Calculations on the (10-10) face of Zn₄Sc₃Si₂ in P-62m, hexagonal (11.1 Å thick) with DFT-PBEsol yield an electronic density of states near the Fermi level (within about 0.2 eV) of 0.412 states/eV per atom.
With DFT (r2SCAN), we obtain for the Ga_In defect in InAg₃ in C2/m, monoclinic (on 1 of 8 sublattice sites) a substitution energy E_sub of 0.3 eV.
Calculations on the O_S defect in TaS₂ in R-3m, rhombohedral (12.5% O doping) with r2SCAN+D3(BJ) yield a cell length a of 3.313 angstrom, a length of lattice vector c of 18.19 angstrom, a mean dopant-site bond length (CN = 3) of 2.073 angstrom and an atomic volume change ΔΩ/Ω_0 of -2.676 %.
With DFT (r2SCAN), we obtain for the (101) surface of ThCr2Si2-type BaRu2As2 in I4/mmm (3.9 Å film) an EA of 4.1 eV.
Calculations on the Fᵢ× defect in Sn₄GeSi₃ in Amm2, orthorhombic (32-site supercell) with hybrid DFT (HSE06) yield a theoretical widest band gap in the vicinity of the Fermi level of 0.269 eV and a theoretical highest occupied to lowest unoccupied eigenvalue gap of 0.000 eV.
Calculations on the (100) face of Ag₂Au₂Sr in I4/mmm, tetragonal (8.3 Å thick) with DFT (r2SCAN) (remark: doubtful) yield an electronic density of states near the Fermi level (within about 0.2 eV) of 0.420 states/eV per atom.
Calculations on a neutral Li interstitial in CdSe in R3m (24-atom cell, Se-rich) with MACE-MPA-0+D3(BJ) (machine-learned potential) yield a defect formation energy of -0.5 eV.
With r2SCAN+D3(BJ), we obtain for C substituting for S (site 3 of 6) in HP2-SiS2 in P21/c (1 in 24) a M_tot per cell of 2 Bohr magnetons and a largest on-site spin moment of 1.021 Bohr magnetons.
With DFT (LDA), we obtain for the Sb_P× defect in B₄PAsSb₂ in I-42m, tetragonal (40-site supercell) a theoretical widest band gap in the vicinity of the Fermi level of 0.716 eV and a theoretical highest occupied to lowest unoccupied eigenvalue gap of 0.716 eV.
With mBEEF, we obtain for the Vac_Si× defect (next to 3 Co and 6 V) in CoVSi in P-62m, hexagonal (27-site supercell) an electronic density of states near the Fermi level (within about 0.4 eV) of 0.703 states/eV per atom, a spin polarisation in the vicinity of the Fermi level of 18.61 %, a M_tot per cell of 9.381 Bohr magnetons and a largest on-site spin moment of 1.254 Bohr magnetons.
With DFT-PBEsol, we obtain for the Ni_Ru× defect in NiRuSc₂ in Fm-3m, cubic (32-site supercell) an electronic density of states near the Fermi level (within about 0.4 eV) of 0.503 states/eV per atom.
Calculations on Sc5SiS5 in C2/m with vdW-DF3-opt1 yield an electronic density of states near the Fermi level (within about 0.4 eV) of 0.230 states/eV per atom.
Calculations on the (100) face of SnGe₂Se₂Te in Cmc2₁, orthorhombic (8.7 Å thick) with hybrid DFT (HSE06) yield a nearest-neighbor distance averaged over all atoms of 2.625 angstrom, a film thickness (nucleus to nucleus) of 5.775 angstrom and a shortest nearest-neighbor distance of 2.483 angstrom.
Calculations on the I_Se defect in Hg₄S₂SeTe in Pmm2, orthorhombic (on 1 of 4 sublattice sites) with AM05 (remark: doubtful: it includes the strain energy of another functional's geometry) yield a substitution energy E_sub of 0.2 eV.
Calculations on the (110) surface of Co3PdNi2 in P4/mmm (3.5 Å film) with DFT (r2SCAN) yield an electronic density of states near the Fermi level (within about 0.2 eV) of 0.998 states/eV per atom, a spin polarisation in the vicinity of the Fermi level of -72.98 % and a largest on-site spin moment of 2.179 Bohr magnetons.
Calculations on the (101) face of ThCr2Si2-type Co₂RbSe₂ (11.0 Å thick) with DFT-PBEsol yield a magnetic moment of 0.2 Bohr magnetons per atom.
Calculations on Ga₂In₆As₄Sb₃P in Fmm2, orthorhombic with MACE-MPA-0 (machine-learned potential) yield a formation energy of -0.2 eV/atom.
Calculations on CoRhMoTa in Fmmm, orthorhombic with hybrid DFT (HSE06) yield an electronic density of states near the Fermi level (within about 0.4 eV) of 0.623 states/eV per atom, a Voigt–Reuss–Hill shear modulus of 94.19 GPa, a Young's modulus E in the Hill approximation of 253.2 GPa, an ω_max(Γ) of the simulation cell of 268.8 cm-1, a ν (Hill average) of 0.344 and a polycrystalline longitudinal elastic wave velocity v_l of 5.524 km s⁻¹.
Calculations on the (100) face of AlCo₂Ti₂ in P4/mbm, tetragonal (6.8 Å thick) with DFT (LDA) yield a WF of 4.1 eV.
With v2-sregTM, we obtain for Ta₃Ge₂ in P4/mbm, tetragonal an electronic density of states near the Fermi level (within about 0.4 eV) of 0.498 states/eV per atom.
Calculations on the (100) surface of LaRuSn3 in I4mm (4.7 Å film) with DFT (r2SCAN) yield a nearest-neighbor distance averaged over all atoms of 2.717 angstrom, a film thickness (nucleus to nucleus) of 3.976 angstrom and a shortest nearest-neighbor distance of 2.585 angstrom.
With rMS-RPBEl, we obtain for the N_C defect (site 4 of 5) in WNbSi₃C₅ in P3m1, trigonal (on 1 of 20 sublattice sites) an electronic density of states near the Fermi level (within about 0.4 eV) of 0.311 states/eV per atom.
With DFT (r2SCAN), we obtain for Tl substituting for In in InAl3P4 in R3m (1 in 4) a cell length a of 3.951 angstrom, a length of lattice vector c of 38.80 angstrom, a mean dopant-site bond length (CN = 4) of 2.543 angstrom and an atomic volume change ΔΩ/Ω_0 of 0.359 %.
Calculations on the (001) face of C54 Al₂Ru (11.0 Å thick) with HSE12s (remark: doubtful: it includes the strain energy of another functional's geometry) yield a γ_surf of 2.2 J/m2.